Computed values

Calculations on gadolinium-doped wurtzite AlN (8.33% of cation sites) ((0001) film at -2% biaxial strain, one quasi-random Al44Gd4N48 cell) with r²SCAN+rVV10 yield a mean BEC of Al perpendicular to c of 2.56 e, an average Born effective charge of Al, ∥ c of 2.69 e, a mean BEC of Gd perpendicular to c of 3.22 e, an average Born effective charge of Gd, ∥ c of 3.30 e, a mean BEC of N perpendicular to c of -2.61 e and an average Born effective charge of N, ∥ c of -2.74 e. Calculations on wurtzite AlN with Li on 16.7% of the cation sites and P on 16.7% of the cation sites (stress-free, one quasi-random Al32Li8P8N48 cell) with r²SCAN+rVV10 yield a mean BEC of Al perpendicular to c of 2.62 e, an average Born effective charge of Al, ∥ c of 2.77 e, a mean BEC of Li perpendicular to c of 0.92 e, an average Born effective charge of Li, ∥ c of 0.99 e, a mean BEC of P perpendicular to c of 3.52 e and an average Born effective charge of P, ∥ c of 3.49 e. With r²SCAN+rVV10, we obtain for gadolinium-doped wurtzite Al$_{0.67}$Sc$_{0.33}$N (4.17% of cation sites) (stress-free, one quasi-random Al30Sc16Gd2N48 cell) a mean BEC of Al perpendicular to c of 2.65 e, an average Born effective charge of Al, ∥ c of 2.75 e, a mean BEC of Sc perpendicular to c of 3.02 e, an average Born effective charge of Sc, ∥ c of 3.27 e, a mean BEC of Gd perpendicular to c of 3.21 e and an average Born effective charge of Gd, ∥ c of 3.37 e. With r²SCAN+rVV10, we obtain for boron-doped wurtzite Al$_{0.67}$Sc$_{0.33}$N (16.7% of cation sites) ((0001) film at -3% biaxial strain, one quasi-random Al24Sc16B8N48 cell) a mean BEC of Al perpendicular to c of 2.63 e, an average Born effective charge of Al, ∥ c of 2.75 e, a mean BEC of Sc perpendicular to c of 3.22 e, an average Born effective charge of Sc, ∥ c of 3.29 e, a mean BEC of B perpendicular to c of 2.54 e and an average Born effective charge of B, ∥ c of 2.15 e. Calculations on wurtzite AlN with Mg on 8.33% of the cation sites and Zr on 8.33% of the cation sites ((0001) film at -3% biaxial strain, one quasi-random Al40Mg4Zr4N48 cell) with r²SCAN+rVV10 yield a mean BEC of Al perpendicular to c of 2.55 e, an average Born effective charge of Al, ∥ c of 2.70 e, a mean BEC of Mg perpendicular to c of 1.84 e, an average Born effective charge of Mg, ∥ c of 2.04 e, a mean BEC of Zr perpendicular to c of 3.89 e and an average Born effective charge of Zr, ∥ c of 4.12 e. Calculations on tetragonal P42/nmc ZrO$_2$ co-doped with Al on 12.5% of cation sites and F on 6.25% of anion sites (stress-free, one quasi-random Zr28Al4O60F4 cell) with r²SCAN+rVV10 (remark: the tetragonal cell is distorted, and is tetragonal only on average) yield a mean Born dynamical charge of Al of 3.32 e, a mean Born dynamical charge of Zr of 5.29 e, a mean Born dynamical charge of O of -2.59 e and a mean Born dynamical charge of F of -1.49 e. Calculations on indium-doped wurtzite AlN (8.33% of cation sites) ((0001) film at -2% biaxial strain, one quasi-random Al44In4N48 cell) with r²SCAN+rVV10 yield a mean BEC of Al perpendicular to c of 2.54 e, an average Born effective charge of Al, ∥ c of 2.68 e, a mean BEC of In perpendicular to c of 2.59 e, an average Born effective charge of In, ∥ c of 2.77 e, a mean BEC of N perpendicular to c of -2.54 e and an average Born effective charge of N, ∥ c of -2.68 e. Calculations on wurtzite Al0.67Sc0.33N with La on 16.7% of the cation sites ((0001) film at +3% biaxial strain, one quasi-random Al24Sc16La8N48 cell) with r²SCAN+rVV10 yield a mean BEC of Al perpendicular to c of 2.69 e, an average Born effective charge of Al, ∥ c of 2.74 e, a mean BEC of Sc perpendicular to c of 3.04 e, an average Born effective charge of Sc, ∥ c of 3.48 e, a mean BEC of La perpendicular to c of 3.85 e and an average Born effective charge of La, ∥ c of 3.92 e. With r²SCAN+rVV10, we obtain for wurtzite Al$_{0.67}$Sc$_{0.33}$N with hafnium substituted on 18.8% of cation sites and a compensating cation-vacancy concentration of 6.25% of cation sites (stress-free, one quasi-random Al20Sc16Hf9N48 cell) a mean BEC of Al perpendicular to c of 2.73 e, an average Born effective charge of Al, ∥ c of 3.03 e, a mean BEC of Sc perpendicular to c of 3.09 e, an average Born effective charge of Sc, ∥ c of 3.68 e, a mean BEC of Hf perpendicular to c of 3.80 e and an average Born effective charge of Hf, ∥ c of 4.71 e. Calculations on gadolinium-doped wurtzite Al$_{0.67}$Sc$_{0.33}$N (8.33% of cation sites) (stress-free, one quasi-random Al28Sc16Gd4N48 cell) with r²SCAN+rVV10 yield a mean BEC of Al perpendicular to c of 2.67 e, an average Born effective charge of Al, ∥ c of 2.75 e, a mean BEC of Sc perpendicular to c of 3.02 e, an average Born effective charge of Sc, ∥ c of 3.29 e, a mean BEC of Gd perpendicular to c of 3.19 e and an average Born effective charge of Gd, ∥ c of 3.36 e. With r²SCAN+rVV10, we obtain for wurtzite AlN with Lu on 8.33% of the cation sites ((0001) film at -2% biaxial strain, one quasi-random Al44Lu4N48 cell) a mean BEC of Al perpendicular to c of 2.55 e, an average Born effective charge of Al, ∥ c of 2.69 e, a mean BEC of Lu perpendicular to c of 2.85 e, an average Born effective charge of Lu, ∥ c of 3.00 e, a mean BEC of N perpendicular to c of -2.58 e and an average Born effective charge of N, ∥ c of -2.71 e. Calculations on Al-doped m-Hf$_{0.5}$Zr$_{0.5}$O$_2$ (space group P21/c), 6.25 cat.% Al, with 1.56% compensating and 1.56% uncompensated vacancies on the O sites (stress-free, one quasi-random Hf15Zr15Al2O62 cell) with r²SCAN+rVV10 yield a mean Born dynamical charge of Al of 3.29 e, a mean Born dynamical charge of Hf of 5.18 e, a mean Born dynamical charge of Zr of 5.06 e and a mean Born dynamical charge of O of -2.58 e. With r²SCAN+rVV10, we obtain for Al$_{0.75}$Sc$_{0.25}$N (wurtzite), Ca content 8.33% and Hf content 8.33% of cation sites (stress-free, one quasi-random Al28Sc12Hf4Ca4N48 cell) a mean BEC of Al perpendicular to c of 2.65 e, an average Born effective charge of Al, ∥ c of 2.76 e, a mean BEC of Hf perpendicular to c of 3.55 e, an average Born effective charge of Hf, ∥ c of 4.12 e, a mean BEC of Sc perpendicular to c of 3.02 e and an average Born effective charge of Sc, ∥ c of 3.32 e. Calculations on wurtzite Al0.75Sc0.25N with Ga on 8.33% of the cation sites ((0001) film at -2% biaxial strain, one quasi-random Al32Sc12Ga4N48 cell) with r²SCAN+rVV10 yield a mean BEC of Al perpendicular to c of 2.60 e, an average Born effective charge of Al, ∥ c of 2.71 e, a mean BEC of Ga perpendicular to c of 2.62 e, an average Born effective charge of Ga, ∥ c of 2.72 e, a mean BEC of Sc perpendicular to c of 3.03 e and an average Born effective charge of Sc, ∥ c of 3.18 e. Calculations on wurtzite AlN with O on 6.25% of the anion sites and compensating vacancies on 2.08% of the cation sites ((0001) film at +1% biaxial strain, Al47N45O3 cell) with r²SCAN+rVV10 yield a mean BEC of Al perpendicular to c of 2.53 e, an average Born effective charge of Al, ∥ c of 2.69 e, a mean BEC of N perpendicular to c of -2.51 e, an average Born effective charge of N, ∥ c of -2.64 e, a mean BEC of O perpendicular to c of -2.00 e and an average Born effective charge of O, ∥ c of -2.55 e. Calculations on AlN (wurtzite), Zn content 4.17% and Ti content 4.17% of cation sites (stress-free, one quasi-random Al44Zn2Ti2N48 cell) with r²SCAN+rVV10 yield a mean BEC of Al perpendicular to c of 2.57 e, an average Born effective charge of Al, ∥ c of 2.72 e, a mean BEC of Zn perpendicular to c of 1.75 e, an average Born effective charge of Zn, ∥ c of 1.90 e, a mean BEC of Ti perpendicular to c of 3.16 e and an average Born effective charge of Ti, ∥ c of 3.79 e. Calculations on cation-codoped polar orthorhombic Hf$_{0.5}$Zr$_{0.5}$O$_2$ containing Al (6.25% of cation sites) and Ta (6.25% of cation sites) ((001) film at -2% biaxial strain, one quasi-random Hf14Zr14Al2Ta2O64 cell) with r²SCAN+rVV10 yield a mean Born dynamical charge of Al of 3.42 e, a mean Born dynamical charge of Hf of 5.24 e, a mean Born dynamical charge of Zr of 5.32 e, a mean Born dynamical charge of Ta of 6.15 e and a mean Born dynamical charge of O of -2.61 e. With r²SCAN+rVV10, we obtain for wurtzite Al$_{0.67}$Sc$_{0.33}$N with substitutional Ca on 12.5% of cations, charge-compensated by N vacancies on 4.17% of the N sublattice (stress-free, one quasi-random Al26Sc16Ca6N46 cell) a mean BEC of Al perpendicular to c of 2.60 e, an average Born effective charge of Al, ∥ c of 2.71 e, a mean BEC of Sc perpendicular to c of 2.96 e, an average Born effective charge of Sc, ∥ c of 3.28 e, a mean BEC of Ca perpendicular to c of 2.25 e and an average Born effective charge of Ca, ∥ c of 2.40 e. Calculations on yttrium-doped wurtzite Al$_{0.67}$Sc$_{0.33}$N (8.33% of cation sites) ((0001) film at +1% biaxial strain, one quasi-random Al28Sc16Y4N48 cell) with r²SCAN+rVV10 yield a mean BEC of Al perpendicular to c of 2.67 e, an average Born effective charge of Al, ∥ c of 2.77 e, a mean BEC of Sc perpendicular to c of 3.00 e, an average Born effective charge of Sc, ∥ c of 3.31 e, a mean BEC of Y perpendicular to c of 3.19 e and an average Born effective charge of Y, ∥ c of 3.40 e. With r²SCAN+rVV10, we obtain for AlN (wurtzite), Mg content 25% and Ta content 12.5% of cation sites ((0001) film at -2% biaxial strain, one quasi-random Al30Mg12Ta6N48 cell) a mean BEC of Al perpendicular to c of 2.62 e, an average Born effective charge of Al, ∥ c of 2.69 e, a mean BEC of Ta perpendicular to c of 3.81 e, an average Born effective charge of Ta, ∥ c of 4.40 e, a mean BEC of Mg perpendicular to c of 1.82 e and an average Born effective charge of Mg, ∥ c of 2.02 e. Calculations on AlN (wurtzite), Zn content 8.33% and Ti content 8.33% of cation sites ((0001) film at +2% biaxial strain, one quasi-random Al40Zn4Ti4N48 cell) with r²SCAN+rVV10 yield a mean BEC of Al perpendicular to c of 2.60 e, an average Born effective charge of Al, ∥ c of 2.78 e, a mean BEC of Zn perpendicular to c of 1.83 e, an average Born effective charge of Zn, ∥ c of 2.10 e, a mean BEC of Ti perpendicular to c of 3.37 e and an average Born effective charge of Ti, ∥ c of 4.17 e. With r²SCAN+rVV10, we obtain for phosphorus-substituted Al$_{0.75}$Sc$_{0.25}$N in the wurtzite structure at an anion-site concentration of 4.17% (stress-free, one quasi-random Al36Sc12P2N46 cell) a mean BEC of Al perpendicular to c of 2.63 e, an average Born effective charge of Al, ∥ c of 2.70 e, a mean BEC of Sc perpendicular to c of 3.00 e, an average Born effective charge of Sc, ∥ c of 3.43 e, a mean BEC of N perpendicular to c of -2.76 e and an average Born effective charge of N, ∥ c of -2.90 e. Calculations on AlN (wurtzite), Be content 8.33% and Si content 8.33% of cation sites (stress-free, one quasi-random Al40Be4Si4N48 cell) with r²SCAN+rVV10 yield a mean BEC of Al perpendicular to c of 2.54 e, an average Born effective charge of Al, ∥ c of 2.70 e, a mean BEC of Be perpendicular to c of 1.79 e, an average Born effective charge of Be, ∥ c of 1.88 e, a mean BEC of Si perpendicular to c of 3.09 e and an average Born effective charge of Si, ∥ c of 3.23 e. With r²SCAN+rVV10, we obtain for tetragonal (P42/nmc) ZrO$_2$:Al with Al at a cation-site fraction of 12.5% and compensating V_O at an O-site fraction of 3.12% (stress-free, one quasi-random Zr28Al4O62 cell) (remark: the tetragonal cell is distorted, and is tetragonal only on average) a mean Born dynamical charge of Al of 3.19 e, a mean Born dynamical charge of Zr of 5.29 e and a mean Born dynamical charge of O of -2.59 e. With r²SCAN+rVV10, we obtain for monoclinic (P21/c) Hf0.5Zr0.5O2 with Al on 12.5% of the cation sites and compensating vacancies on 3.12% of the O sites (clamped to the polar phase's (001) plane at -2% biaxial strain, in its own lowest orientation, one quasi-random Hf14Zr14Al4O62 cell) a mean Born dynamical charge of Al of 3.39 e, a mean Born dynamical charge of Hf of 5.10 e, a mean Born dynamical charge of Zr of 5.14 e and a mean Born dynamical charge of O of -2.53 e. Calculations on AlN (wurtzite), Zn content 25% and Ge content 25% of cation sites (stress-free, one quasi-random Al24Zn12Ge12N48 cell) with r²SCAN+rVV10 yield a mean BEC of Al perpendicular to c of 2.62 e, an average Born effective charge of Al, ∥ c of 2.74 e, a mean BEC of Zn perpendicular to c of 1.85 e, an average Born effective charge of Zn, ∥ c of 1.99 e, a mean BEC of Ge perpendicular to c of 3.10 e and an average Born effective charge of Ge, ∥ c of 3.22 e. With r²SCAN+rVV10, we obtain for AlN (wurtzite), Be content 4.17% and Ge content 4.17% of cation sites (stress-free, one quasi-random Al44Be2Ge2N48 cell) a mean BEC of Al perpendicular to c of 2.53 e, an average Born effective charge of Al, ∥ c of 2.69 e, a mean BEC of Be perpendicular to c of 1.81 e, an average Born effective charge of Be, ∥ c of 1.85 e, a mean BEC of Ge perpendicular to c of 2.97 e and an average Born effective charge of Ge, ∥ c of 3.15 e. Calculations on wurtzite AlN with Be on 12.5% of the cation sites and Zr on 12.5% of the cation sites (stress-free, one quasi-random Al36Be6Zr6N48 cell) with r²SCAN+rVV10 yield a mean BEC of Al perpendicular to c of 2.60 e, an average Born effective charge of Al, ∥ c of 2.77 e, a mean BEC of Zr perpendicular to c of 3.85 e, an average Born effective charge of Zr, ∥ c of 4.34 e, a mean BEC of Be perpendicular to c of 1.83 e and an average Born effective charge of Be, ∥ c of 1.86 e. Calculations on yttrium-doped wurtzite AlN (33.3% of cation sites) ((0001) film at +3% biaxial strain, one quasi-random Al32Y16N48 cell) with r²SCAN+rVV10 yield a mean BEC of Al perpendicular to c of 2.64 e, an average Born effective charge of Al, ∥ c of 2.76 e, a mean BEC of Y perpendicular to c of 3.13 e, an average Born effective charge of Y, ∥ c of 3.46 e, a mean BEC of N perpendicular to c of -2.80 e and an average Born effective charge of N, ∥ c of -2.99 e. With r²SCAN+rVV10, we obtain for AlN (wurtzite), Ca content 12.5% and Ti content 12.5% of cation sites (stress-free, one quasi-random Al36Ca6Ti6N48 cell) a mean BEC of Al perpendicular to c of 2.63 e, an average Born effective charge of Al, ∥ c of 2.76 e, a mean BEC of Ti perpendicular to c of 3.40 e, an average Born effective charge of Ti, ∥ c of 3.64 e, a mean BEC of Ca perpendicular to c of 2.15 e and an average Born effective charge of Ca, ∥ c of 2.26 e. With r²SCAN+rVV10, we obtain for gadolinium-doped wurtzite AlN (33.3% of cation sites) ((0001) film at +3% biaxial strain, one quasi-random Al32Gd16N48 cell) a mean BEC of Al perpendicular to c of 2.66 e, an average Born effective charge of Al, ∥ c of 2.77 e, a mean BEC of Gd perpendicular to c of 3.16 e, an average Born effective charge of Gd, ∥ c of 3.49 e, a mean BEC of N perpendicular to c of -2.83 e and an average Born effective charge of N, ∥ c of -3.01 e. With r²SCAN+rVV10, we obtain for wurtzite AlN with Be on 6.25% of the cation sites and compensating vacancies on 2.08% of the N sites (stress-free, one quasi-random Al45Be3N47 cell) a mean BEC of Al perpendicular to c of 2.51 e, an average Born effective charge of Al, ∥ c of 2.67 e, a mean BEC of Be perpendicular to c of 1.68 e, an average Born effective charge of Be, ∥ c of 1.85 e, a mean BEC of N perpendicular to c of -2.51 e and an average Born effective charge of N, ∥ c of -2.67 e.